According to PBEsol, calcium telluride (CaTe3) (space group Aea2) has a formation energy from the elements of -0.67 eV per atom.

At the PBEsol level, intermetallic IrCu3 (space group P6_3/mmc) shows an atomic volume of 12.1 Å³/atom.

At the HSE06 level, lanthanum indium germanide (La3In2Ge) (space group P-3m1) shows a minimum optical phonon frequency ω_min at the Γ point (imaginary modes negative) of 55.69 cm-1.

At the PBEsol+U level, sodium neodymium selenide (NaNdSe2) (space group R-3m) shows a magnetization M of 0.75 Bohr magnetons per atom.